{"compound": "a-In-Zn-O (cation ratio In:Zn = 1:5)", "system": "Zn atom (bonded to 4 O; 3.59 Å from the defect) at interstitial H (charge -1; as a hydroxyl; nearest metals Zn at 2.4 Å, Zn at 2.5 Å, In at 2.6 Å, Zn at 2.7 Å and In at 2.9 Å)", "method": "r2SCAN", "remark": "such values missed their lab check; a learned potential made the glass; it may ionize in a larger cell; metals trap two of the electrons, and in HSE06 such forms are almost never as stable as charge +1", "C_Q (e²qQ/h) of ⁶⁷Zn [MHz]": 19.0, "EFG asymmetry parameter η": 0.61}
{"compound": "InGaZnO4 (amorphous, quench rate = 3 K/ps)", "system": "Zn atom (bonded to 4 O; 3.75 Å from the defect) at an O vacancy (charge +2; the missing O was bonded to 2 In and 1 Ga; nearest metals In at 2.5 Å, In at 2.6 Å, Ga at 2.6 Å, Ga at 3.2 Å and Zn at 3.2 Å)", "method": "LAK on r2SCAN geometries", "remark": "such values missed their lab check; a learned potential made the glass", "C_Q (e²qQ/h) of ⁶⁷Zn [MHz]": 18.6}
{"compound": "a-In-Zn-O (cation ratio In:Zn = 1:2)", "system": "Zn atom (bonded to 4 O; 3.48 Å from the defect) at interstitial H (charge -1; as a hydroxyl; nearest metals Zn at 2.3 Å, Zn at 2.6 Å, Zn at 2.6 Å, Zn at 2.6 Å and Zn at 2.7 Å)", "method": "r2SCAN", "remark": "such values missed their lab check; a learned potential made the glass; it may ionize in a larger cell; metals trap two of the electrons, and in HSE06 such forms are almost never as stable as charge +1", "C_Q (e²qQ/h) of ⁶⁷Zn [MHz]": -7.5, "EFG asymmetry parameter η": 0.88}
{"compound": "a-In–Ga–Zn–O with cation ratio In:Ga:Zn = 3:1:2", "system": "Zn atom (bonded to 4 O at 1.90 to 2.04 Å), melt-quench model no. 7, without defects", "method": "HSE06 on r2SCAN geometries", "remark": "such values missed their lab check; a learned potential made the glass", "C_Q (e²qQ/h) of ⁶⁷Zn [MHz]": 15.2}